PBEsol+D3(BJ) run on orthorhombic SrSnO3(0 0 1) [Pnma, #62], 11.6 Å thick film (remark: doubtful: it includes the strain energy of another functional's geometry) finished: surface formation energy = 1.64 J/m²
PET-OMAD-S (machine-learned potential) run on hexagonal diamond Sn [P63/mmc], (0001) surface, 11.4 Å film, hydrogen-capped finished: surface energy referenced to the bulk and molecular H2 = 0.412 J/m²
PET-OMAD-S (machine-learned potential) run on chalcopyrite CuBS2(1 1 0), 5.3 Å thick film finished: surface formation energy = 0.41 J/m²
HSEsol run on In3GaN4(0 1 0) [Cm, #8], 3.4 Å thick film finished: theoretical smallest direct gap = 2.368 eV
DFT-LDA run on Hf3Si3P8 [Imm2], neutral P vacancy (site 3 of 4), 28-atom cell finished: mean outward relaxation of the nearest neighbours around the defect = -0.013 angstrom, maximum change in position of a host atom = 0.870 angstrom
RPBE run on α-PbF2 [Pnma], (001) surface, 15.7 Å film finished: valence band maximum below the vacuum level = 6.32 eV
HSE run on WMo3S8 [Cm, #8] finished: theoretical smallest direct gap = 2.065 eV
r2SCAN0 run on SnSi2C3 [P3m1, #156] finished: theoretical largest energy gap near the Fermi level = 2.385 eV, theoretical E_LUMO − E_HOMO = 2.385 eV
r²SCAN run on W3Cr2MoN6 [R3, #146] finished: average volume per atom = 9.5 A^3/atom
GGA-PBE run on Cu [Fm-3m] finished: D(E) averaged from about 0.4 eV below to about 0.4 eV above EF = 0.306 states/eV per atom
GGA-PBEsol run on SrPdPtAs2 [P4/nmm, #129] finished: E_form = -0.82 eV per atom
AM05 run on In3P2As [P-3m1], Se substituting for P, 1 in 8 finished: substitution energy E_sub = -1.06 eV
PBE0@PBE run on chalcopyrite MgSiN2(1 1 0), 4.9 Å thick film finished: valence band maximum below the vacuum level = 6.31 eV
r²SCAN run on rock-salt ThS (remark: doubtful) finished: ⟨vF⟩ = 5.333 10⁵ m/s
optB88-vdW run on MnP-type NiSi(0 0 1), 5.5 Å thick film finished: D(E) averaged from about 0.2 eV below to about 0.2 eV above EF = 0.581 states/eV per atom
GGA-PBEsol run on RhCo, (100) slab, ~8 Å slab cut parallel to the {0001} planes of the hexagonal parent structure finished: D(E) averaged from about 0.2 eV below to about 0.2 eV above EF = 1.447 states/eV per atom, spin polarisation of the electronic states near the Fermi level = -10.99 %, maximum local spin moment = 1.902 Bohr magnetons